DFT results

Formula, Case, Theory, Remark, Result
bare W(110), "tricarbonyl(cycloheptatriene)molybdenum adsorbed on a full inhibitor layer of aniline (bound by aniline → C6H6N* + ½ H2; 2.7 per nm²), less one molecule per cell,, 1.48 nm² cell, gas at 10 Pa", transition-state theory on rev-vdW-DF2//r2SCAN+rVV10, not checked against measurements; with estimated vibrations, "log10 of the fractional coverage of physisorbed or chemisorbed intact molecules in equilibrium with the gas at 250 °C, not counting reactions -4.7"
amorphous HfO2 with 6.7 OH/nm², "reaction SiMe2(C2H4CF3)(NMe2) → SiMe2(C2H4CF3)* + NMe2* (SiMe2(C2H4CF3)(NMe2) = (dimethylamino)dimethyl(3,3,3-trifluoropropyl)silane), at a gas pressure of 10 Pa, in a 1.19 nm² simulation cell", transition-state theory on ωB97M-V//r2SCAN+rVV10, r2SCAN+rVV10 missed its lab check on sticking probabilities; one patch of a glass that a learned potential made; other bonds change too; the saddle covers only part of the step; with estimated vibrations, decadic logarithm of the rate coefficient in s⁻¹ for reaction out of the adsorbed state at 250 °C 3.1
amorphous SiO2 with 4.1 OH/nm², "reaction C4H7O2* + H2 → nPrCOOH + H* at a full inhibitor layer of butanoic acid (bound by nPrCOOH + OH* → C4H7O2* + H2O; 3.4 per nm²), 1.45 nm² periodic slab model", ωB97M-V//r2SCAN+rVV10, r2SCAN+rVV10 missed its lab check on layers' densities and losses; a lower path may exist; one patch of a glass that a learned potential made; the saddle covers only part of the step; the slab has a lower form, energy barrier with respect to the adsorbed state 1.69 eV; ΔE‡ relative to the separated reactants 1.56 eV
"clean, unfunctionalized surface of amorphous Al2O3", "reaction HfCl4 → HfCl3* + Cl* at a full inhibitor layer of aniline (bound by aniline → C6H6N* + H*; 2.7 per nm²), at a gas pressure of 10 Pa, in a 1.11 nm² simulation cell", transition-state theory on rev-vdW-DF2//r2SCAN+rVV10, "not checked against measurements; one patch of a glass that a learned potential made; other bonds change too; the product can fall back, so it assumes a further step that takes 1 s; with estimated vibrations", "log10 of the site-normalised net rate (s⁻¹) at 150 °C, parallel reactions not considered -15.2; log10 of the site-normalised net rate (s⁻¹) at 250 °C, parallel reactions not considered -14.9; log10 of the site-normalised net rate (s⁻¹) at 350 °C, parallel reactions not considered -14.7"